First-principles data

1. BePd₂ in I4/mmm, #139: GGA-PBEsol (remark: without LO-TO splitting) top zone-centre optical mode 444 cm⁻¹
2. ordered TlBiTe₀.₅Se₁.₅ in Cm, #8: PET-OMAD-S (machine-learned potential) bulk elastic modulus 35 GPa